[diffusion Monte Carlo on cohesion (with LDA's fixed nodes)] monoclinic ordered K0.25Na0.75MgF3 (space group Pm): DMC atomization energy per atom = 4.586 eV per atom
[HSE06 under pressure (with r2SCAN's cells and pressures)] rhombohedral MgTiN2 (space group R-3m): derivative of the minimum direct HSE06 bandgap with respect to ln V = -1.62 eV
[spin-polarised G0W0 from HSE06] murdochite-type Ni6MnO8 (space group Fm-3m): HSE06+G0W0 offset of the lowest empty d level above the conduction band minimum = 0.00 eV
[r2SCAN] tetragonal K3Mg2Cl7 (space group I4/mmm): elastic shear modulus = 15 GPa, elastic modulus (E) = 37 GPa
[r2SCAN] tetragonal Ba2NiH5 (space group I4mm): calculated band-gap energy = 0.41 eV
[r2SCAN] monoclinic Mn3Ga2O8 (space group C2/m): incompressibility = 176 GPa
[r2SCAN] Cu6MgO8 (space group Fm-3m): crystallographic density Dx = 4.86 g/cm³, E_compound − E_competing phases = 16 meV atom⁻¹, cohesive energy Ec = 4.19 eV per atom, N(EF) = 0.17 per eV per atom
[r2SCAN] rhombohedral Ba3Ru2O9 (space group R-3c): formation energy per atom = -2.04 eV per atom
[r2SCAN] tetragonal Ti4Fe3Rh (space group P4/mmm): volume = 13.6 Å³ per atom
[r2SCAN] tetragonal Ni6AlGe (space group P4/mmm): crystallographic density Dx = 8.54 g/cm³, E_compound − E_competing phases = -1 meV atom⁻¹, cohesive energy Ec = 4.74 eV per atom, N(EF) = 0.64 per eV per atom
[r2SCAN] stannite copper cadmium tin sulphide (space group I-42m), temperature: 300, doping: 20: Fermi surface complexity factor at room temperature for an electron concentration of 10²⁰ cm⁻³ = 0.5, thermoelectric power factor (PF) anisotropy ratio, best/worst axis, with electron doping optimized for the best axis (T = 300 K) = 1.3, Nv*K* for holes (p = 10²⁰ cm⁻³, T = 300 K) = 3.2, peak σS² along the most favourable axis relative to σS² along the least favourable axis at equal p-type doping (300 K) = 1.2
[r2SCAN+rVV10] tetragonal Zr5Te4 (space group I4/m): elastic shear modulus = 37 GPa, elastic modulus (E) = 95 GPa
[r2SCAN] orthorhombic CaAgPO4 (space group Cmcm): crystallographic density Dx = 4.49 g/cm³, E_compound − E_competing phases = 21 meV atom⁻¹, cohesive energy Ec = 5.21 eV per atom
[PBEsol] orthorhombic Cr5Si (space group Cmmm): calculated band-gap energy = 0.00 eV
[r2SCAN] rhombohedral AlSiSe (space group R-3m): incompressibility = 28 GPa
[r2SCAN+rVV10] tetragonal YIn2Sn (space group P4/mmm), (110) surface plane: work function = 3.83 eV